Formula & Symmetry & Case & Theory & Result & measured \\
\hline
SrGeO₂ & Cmcm, orthorhombic & - & r2SCAN & calculated energy gap 1.23 eV & - \\
PtSiO4 & P-31m & - & r2SCAN & volumetric mass density 5.54 g/cm^3; energy above the lowest-energy combination of other phases 54 meV atom⁻¹; cohesive energy (E_coh) 5.39 eV atom⁻¹ & - \\
lithium iron cobalt arsenide (Li₅Fe₄Co₂As₆) & Cmm2, orthorhombic & double counting: fixed, bands: r2scan, kelvin: 600 & r2SCAN+DMFT at 600 K with a fixed double counting, paramagnetic & DMFT bandgap E_g in the PM phase 0.0 eV & - \\
iron oxide (Fe₂O₃) & C2/m, monoclinic & - & r2SCAN+U+rVV10 & calculated minimum direct band gap 2.31 eV & Fe2O3 (corundum, R-3c): smallest direct gap = 2.58 eV (photoelectrochemical spectral response) \\